Q: What does r2SCAN meta-GGA give for Y3Pa4C10 in C2/m?
A: The magnetization M is 0.00 μB/atom.

Task: estimate the r²SCAN+rVV10 result for Sc5Si3C in P63/mcm.
Answer: magnetization M 0.00 μB/atom

Q: What does r2SCAN meta-GGA give for LiHf3Re2 in P4/mmm?
A: The magnetization M is 0.00 μB/atom.

Q: What does r2SCAN meta-GGA give for ScZrTiOs3 in I4/mmm?
A: The magnetization M is 0.00 μB/atom.

Task: estimate the r2SCAN meta-GGA result for Ta5C4N in I4/m.
Answer: magnetization M 0.00 μB/atom

Task: estimate the r2SCAN meta-GGA result for PbHf2O6 in P42/mnm.
Answer: magnetization M 0.00 μB/atom

Task: estimate the DFT (PBEsol) result for Mg2Ir2Si in Immm.
Answer: magnetization M 0.00 μB/atom

Q: What does r2SCAN meta-GGA give for CaGaGeN3 in Cc?
A: The magnetization M is 0.00 μB/atom.

Q: What does r2SCAN meta-GGA give for D88 Ti5Si3?
A: The magnetization M is 0.00 μB/atom.

Task: estimate the r2SCAN meta-GGA result for Ta6Ni7 in R-3m.
Answer: magnetization M 0.00 μB/atom

Task: estimate the r2SCAN meta-GGA result for YZr4N2 in R-3m.
Answer: magnetization M 0.00 μB/atom

Task: estimate the r2SCAN meta-GGA result for Hf5Pb3 in P63/mcm.
Answer: magnetization M 0.00 μB/atom

Q: What does r2SCAN meta-GGA give for TiW in Pm-3m?
A: The magnetization M is 0.00 μB/atom.

Task: estimate the r2SCAN meta-GGA result for ordered In0.5Al0.5N in Pna21.
Answer: magnetization M 0.00 μB/atom

Task: estimate the r2SCAN meta-GGA result for TiNi9Ge2 in Cmmm.
Answer: magnetization M 0.00 μB/atom

Task: estimate the DFT (PBEsol) result for Ca2PbTiO6 in Pmn21.
Answer: magnetization M 0.00 μB/atom